formula & space group & method & V/N [Å³/atom] \\
\hline
IrPdPtAgO₆ & R3, rhombohedral & HISS+SOC & 11.2 \\
VRu₂Si & P4₂/mmc, tetragonal & MACE-MPA-0 (machine-learned potential) & 13.0 \\
Y3Co & Pnma & r2SCAN meta-GGA & 26.0 \\
Ru₆TaMo₅Ni₄ & Fmm2, orthorhombic & DFT (PBEsol) & 13.5 \\
BaNiCu₂ & R3m, rhombohedral & DFT (PBEsol) & 19.9 \\
ZrIrAs & Imm2, orthorhombic & DFT (PBEsol) & 17.0 \\
CsKNaUCl6 & F-43m & OFR2 & 30.8 \\
ZrSiC2 & Cm & DFT (PBEsol) & 12.7 \\